Calculated properties

According to PBE0-D3(BJ)/SMD//B3LYP-D4 with no outer waters, the solution equilibrium [WO₄]^2- + C₆H₆O₃ <=> [WO₃(C₆H₅O₃)(OH)]^2- with water as the solvent (ligand, in any protonation state: maltolate) (remark: not checked against measurements, and ωB97M-V/SMD's mean absolute error on binding constants is 9.3 log units) has a log10 of the equilibrium constant at 25 °C of -3.8.
According to r2SCAN-D4/SMD//B3LYP-D4 with 12 explicit outer waters, the association of [WO₃(OH)]⁻ with C₉H₇NO in aqueous solution, yielding [WO₂(C₉H₆NO)(OH)₂]⁻ (ligand, in any protonation state: 8-hydroxyquinolinate) (remark: not checked against measurements, and ωB97M-V/SMD's mean absolute error on binding constants is 2.5 log units) has a log10 of the equilibrium constant at 25 °C of 8.4.
According to ωB97M-V/SMD//B3LYP-D4 with no outer waters, [TiO(OH)₄]²⁻ + C₆H₆O₃ ⇌ [TiO(C₆H₅O₃)(OH)₃]²⁻ + H₂O in water (ligand, in any protonation state: maltolate) (remark: not checked against measurements, and ωB97M-V/SMD's mean absolute error on binding constants is 9.3 log units) has a log10 of the equilibrium constant at 25 °C of 5.1 and a standard Gibbs energy of reaction at 25 °C of -29.2 kJ/mol.
According to PBE0-D3(BJ)/SMD//B3LYP-D4 with 12 explicit outer waters, [Ge(OH)₆]2- + C₇H₆O₃ = [Ge(C₇H₄O₃)(OH)₄]2- + 2 H₂O (aqueous) (ligand, in any protonation state: salicylate) (remark: not checked against measurements, and ωB97M-V/SMD's mean absolute error on binding constants is 2.5 log units) has a log10 of the equilibrium constant at 25 °C of 12.2.
According to ωB97M-V/SMD//B3LYP-D4 with 12 explicit outer waters, the aqueous equilibrium [TiO(C2H5NO2)(H2O)4]²⁺ + C2H5NO2 ⇌ [TiO(C2H5NO2)2(H2O)3]²⁺ + H2O (ligand, in any protonation state: glycinate) (remark: not checked against measurements, and ωB97M-V/SMD's mean absolute error on binding constants is 2.5 log units) has a log10 of the equilibrium constant at 25 °C of -0.1 and a standard Gibbs energy of reaction at 25 °C of 0.7 kJ/mol.
According to DLPNO-CCSD(T)/CBS//B3LYP-D4 plus ωB97M-V/SMD solvation with no outer waters, the aqueous equilibrium [TaO(OH)4(H2O)]⁻ + C2H5NO2 ⇌ [TaO(C2H4NO2)(OH)3]⁻ + 2 H2O (ligand, in any protonation state: acetohydroxamate) (remark: not checked against measurements, and ωB97M-V/SMD's mean absolute error on binding constants is 9.3 log units) has a log10 of the equilibrium constant at 25 °C of 9.7.
According to ωB97M-V/SMD//B3LYP-D4 with 12 explicit outer waters, the aqueous-phase ligand exchange between [NbO(H₃SiO₄)(OH)₂(H₂O)₂] and H₄SiO₄ yielding [NbO(H₃SiO₄)₂(OH)(H₂O)₂] + H₂O (ligand, in any protonation state: silicate) (remark: not checked against measurements, and ωB97M-V/SMD's mean absolute error on binding constants is 2.5 log units) has a log10 of the equilibrium constant at 25 °C of 3.4 and a standard Gibbs energy of reaction at 25 °C of -19.4 kJ/mol.
According to LC-ωPBE-D3(BJ)/SMD//B3LYP-D4 with no outer waters and a literature proton hydration energy, the aqueous equilibrium [Pt(OH)4(H2O)2] + HSO4⁻ + H⁺ ⇌ [Pt(SO4)(OH)2(H2O)3] + H2O (ligand, in any protonation state: sulfate) (remark: not checked against measurements, and ωB97M-V/SMD's mean absolute error on binding constants is 9.3 log units) has a log10 of the equilibrium constant at 25 °C of 7.3.
At the DLPNO-CCSD(T)/CBS//B3LYP-D4 plus ωB97M-V/SMD solvation with no outer waters level, the aqueous reaction [TaO(OH)₄(H₂O)]⁻ + C₇H₆O₃ → [TaO(C₇H₄O₃)(OH)₂(H₂O)]⁻ + 2 H₂O (ligand, in any protonation state: salicylate) (remark: not checked against measurements, and ωB97M-V/SMD's mean absolute error on binding constants is 9.3 log units) shows a log10 of the equilibrium constant at 25 °C of 11.5.
According to ωB97M-V/C-PCM//B3LYP-D4 with no outer waters, the aqueous-phase ligand exchange between [Pt(OH)₄(H₂O)₂] and CH₃N₅ yielding [Pt(CH₃N₅)(OH)₄(H₂O)] + H₂O (ligand, in any protonation state: 5-aminotetrazolate) (remark: not checked against measurements, and ωB97M-V/SMD's mean absolute error on binding constants is 9.3 log units) has a log10 of the equilibrium constant at 25 °C of 9.6.
At the DLPNO-CCSD(T)/CBS//B3LYP-D4 plus ωB97M-V/SMD solvation with no outer waters level, [Hf(OH)₆]2- + C₂H₄O₃ = [Hf(C₂H₂O₃)(OH)₄]2- + 2 H₂O (aqueous) (ligand, in any protonation state: glycolate) (remark: not checked against measurements, and ωB97M-V/SMD's mean absolute error on binding constants is 9.3 log units) shows a log10 of the equilibrium constant at 25 °C of 14.9.
At the LC-ωPBE-D3(BJ)/SMD//B3LYP-D4 with no outer waters level, [SiO₂(OH)₂]²⁻ + C₉H₇NO ⇌ [SiO₂(C₉H₆NO)(OH)]²⁻ + H₂O in water (ligand, in any protonation state: 8-hydroxyquinolinate) (remark: not checked against measurements, and ωB97M-V/SMD's mean absolute error on binding constants is 9.3 log units) shows a log10 of the equilibrium constant at 25 °C of -2.7.
At the PBE0-D3(BJ)/SMD//B3LYP-D4 with 12 explicit outer waters level, the aqueous-phase ligand exchange between [Te(HO₂)(OH)₃(H₂O)] and H₂O₂ yielding [Te(HO₂)₂(OH)₂(H₂O)] + H₂O (ligand, in any protonation state: peroxide) (remark: not checked against measurements, and ωB97M-V/SMD's mean absolute error on binding constants is 2.5 log units) shows a log10 of the equilibrium constant at 25 °C of 1.7.
At the ωB97M-V/SMD//B3LYP-D4 with 12 explicit outer waters level, the aqueous equilibrium [Hf(OH)4(H2O)2] + C4H7NO4 ⇌ [Hf(C4H5NO4)(OH)2(H2O)3] + H2O (ligand, in any protonation state: iminodiacetate) (remark: not checked against measurements, and ωB97M-V/SMD's mean absolute error on binding constants is 2.5 log units) shows a log10 of the equilibrium constant at 25 °C of 11.9 and a standard Gibbs energy of reaction at 25 °C of -68.1 kJ/mol.
According to LC-ωPBE-D3(BJ)/SMD//B3LYP-D4 with no outer waters, ligand substitution in aqueous medium ([Zr(OH)₄(H₂O)₂] + C₄H₇NO₄ ⇄ [Zr(C₄H₅NO₄)(OH)₂(H₂O)₂] + 2 H₂O) (ligand, in any protonation state: iminodiacetate) (remark: not checked against measurements, and ωB97M-V/SMD's mean absolute error on binding constants is 9.3 log units) has a log10 of the equilibrium constant at 25 °C of 15.7.
According to r2SCAN-D4/SMD//B3LYP-D4 with 12 explicit outer waters, [Hf(H₃SiO₄)(OH)₅]²⁻ + H₄SiO₄ ⇌ [Hf(H₃SiO₄)₂(OH)₄]²⁻ + H₂O in water (ligand, in any protonation state: silicate) (remark: not checked against measurements, and ωB97M-V/SMD's mean absolute error on binding constants is 2.5 log units) has a log10 of the equilibrium constant at 25 °C of 4.0.